Simulation summary

We ran GGA-PBEsol on the hexagonal Fe1 Pt3 (10-10) surface (P6_3/mmc) (9.5 Å thick) and found that its density of states within about 0.2 eV of the Fermi level is 1.210 states/eV per atom, its spin polarisation near the Fermi level is -21.08 % and its largest spin moment on one atom is 3.228 μB.
When RuNi3Al4 (P4/mmm) is calculated with HISS, the density of states within about 0.2 eV of the Fermi level is 0.218 states/eV per atom.
When the tetragonal Ca1 Ni1 O3 (100) surface (I4/mcm) (10.1 Å thick) is calculated with vdW-DF2 (remark: doubtful), the density of states within about 0.2 eV of the Fermi level is 0.617 states/eV per atom.
We ran HSE06 hybrid DFT on La3PSe2 (Immm) and found that its density of states within about 0.2 eV of the Fermi level is 0.361 states/eV per atom.
We ran HSE06 hybrid DFT on the orthorhombic Ga1 Ni1 Y1 (010) surface (Pnma) (4.2 Å thick) and found that its density of states within about 0.2 eV of the Fermi level is 0.530 states/eV per atom.
When the orthorhombic Au1 Mg2 Y1 (001) surface (Cmcm) (12.0 Å thick) is calculated with r2SCAN meta-GGA, the density of states within about 0.2 eV of the Fermi level is 0.643 states/eV per atom.
When the tetragonal C1 Ga2 V6 (101) surface (I4/mmm) (13.2 Å thick) is calculated with r2SCAN+SOC, the density of states within about 0.2 eV of the Fermi level is 0.747 states/eV per atom.
We ran GGA-PBEsol on the cubic Tb1 Tl3 (111) surface (Pm-3m) (5.4 Å thick) (remark: not the ground state; doubtful: the average over energy may be far from the value at the Fermi level itself, and can even change the other way) and found that its density of states within about 0.2 eV of the Fermi level is 2.372 states/eV per atom.
When a (100) film of Ge1 Zr2 (~8 Å thick) is calculated with r2SCAN meta-GGA, the density of states within about 0.2 eV of the Fermi level is 1.145 states/eV per atom.
We ran r2SCAN+D3(BJ) on the (001) surface of BaPdGe (P213) (10.1 Å film) and found that its density of states within about 0.2 eV of the Fermi level is 0.615 states/eV per atom.
We ran r2SCAN meta-GGA on a (110) film of Er1 Zn1 (t ≈ 7 Å, outermost Er atoms replaced with Lu) (remark: doubtful) and found that its density of states within about 0.2 eV of the Fermi level is 0.915 states/eV per atom and its spin polarisation near the Fermi level is -3.25 %.
When tetragonal Al3 Ti2 (P4/m) is calculated with r2SCAN meta-GGA, the density of states within about 0.2 eV of the Fermi level is 0.571 states/eV per atom.
When Fe3PtNi3 (I4mm) is calculated with r2SCAN meta-GGA, the density of states within about 0.2 eV of the Fermi level is 0.853 states/eV per atom, the spin polarisation near the Fermi level is -65.06 % and the largest spin moment on one atom is 3.172 μB.
When orthorhombic Ni3 Rh2 (Immm) is calculated with WC, the density of states within about 0.2 eV of the Fermi level is 1.814 states/eV per atom, the spin polarisation near the Fermi level is -14.41 % and the largest spin moment on one atom is 0.637 μB.
When a (10-10) film of Bi2 In1 Pd6 (thickness t ≈ 13 Å (ordered-cell indices), Zn substitution at the outermost Pd sites) is calculated with HSE06 hybrid DFT, the density of states within about 0.2 eV of the Fermi level is 0.286 states/eV per atom.
When the monoclinic Pt1 Se1 Te1 (010) surface (P2_1/m) (9.8 Å thick) is calculated with DFT-LDA (remark: doubtful), the density of states within about 0.2 eV of the Fermi level is 0.407 states/eV per atom.
We ran r2SCAN meta-GGA on the tetragonal Ge1 Ta2 (101) surface (I4/mcm) (8.0 Å thick) and found that its density of states within about 0.2 eV of the Fermi level is 0.693 states/eV per atom.
When the tetragonal Al5 Cu1 Ir1 Ni3 (110) surface (P4mm) (4.1 Å thick) is calculated with HISS, the density of states within about 0.2 eV of the Fermi level is 0.412 states/eV per atom.
When the tetragonal Ni5 Ru4 V4 (100) surface (I4/m) (4.6 Å thick) is calculated with HSE06 hybrid DFT, the density of states within about 0.2 eV of the Fermi level is 0.556 states/eV per atom.
When a (001) film of Al2 Ni1 Pd6 (t_film ≈ 12 Å, surface ∥ parent {110}_tet, Ga replacing the outermost Al) is calculated with HSE06 hybrid DFT, the density of states within about 0.2 eV of the Fermi level is 0.334 states/eV per atom.
When tetragonal Mn4 Rh1 Ta5 (P4/mmm) is calculated with HSE06 hybrid DFT, the density of states within about 0.2 eV of the Fermi level is 0.461 states/eV per atom.
When the trigonal Ag1 Co2 (10-10) surface (P-3m1) (4.5 Å thick) is calculated with r2SCAN meta-GGA, the density of states within about 0.2 eV of the Fermi level is 0.675 states/eV per atom, the spin polarisation near the Fermi level is -61.82 % and the largest spin moment on one atom is 2.089 μB.
When the cubic Co1 Ga1 Ge1 (110) surface (F-43m) (5.9 Å thick) is calculated with GGA-PBEsol (remark: doubtful), the density of states within about 0.2 eV of the Fermi level is 0.875 states/eV per atom.
When the (110) surface of tetragonal GeP (I4mm) (5.0 Å film) is calculated with HSE06 hybrid DFT (remark: doubtful), the density of states within about 0.2 eV of the Fermi level is 0.345 states/eV per atom.